{"formula": "tetragonal Sc5Ag4Al", "sg": "P4/mmm", "xc": "MACE-MPA-0 (machine-learned potential)", "remark": "without LO-TO splitting", "maximum zone-center phonon frequency (no LO-TO splitting) [cm⁻¹]": 250}